clean monoclinic HfO₂(-111) surface, surface Hf atom (bonded to 5 O, and to F of the adsorbate; 1.2 Å below the adsorbate-free surface's top heavy atom) beside reacted ClF3 (split into ClF (on O) and 2 × F (on Hf)), surface coverage 0.76 nm⁻²; r²SCAN+rVV10 (remark: other products may be lower); shortest bond length Hf-O 1.96 Å; longest bond length Hf-O 2.25 Å; bond length Hf-F (to the adsorbate) 2.14 Å